{"compound": "TiTa5Al2C4", "space_group": "P-3m1", "system": "neutral C vacancy (next to 3 Ta and 3 Ti), 48-atom cell", "method": "r2SCAN+SOC", "mean density of states in a window of roughly ±0.4 eV centred on EF [states/eV per atom]": 0.243}
{"compound": "CrB-type NiB", "system": "O replacing B, doped with 25% oxygen", "method": "r2SCAN meta-GGA", "mean density of states in a window of roughly ±0.4 eV centred on EF [states/eV per atom]": 0.469}
{"compound": "C11b PdTi₂", "system": "La replacing Ti, doped with 10% lanthanum", "method": "r2SCAN meta-GGA", "mean density of states in a window of roughly ±0.4 eV centred on EF [states/eV per atom]": 0.835}
{"compound": "NiPdGe", "space_group": "P4/nmm, tetragonal", "system": "Si replacing Ge, 1 in every 8 substituted", "method": "vdW-DF3-opt1", "mean density of states in a window of roughly ±0.4 eV centred on EF [states/eV per atom]": 0.215}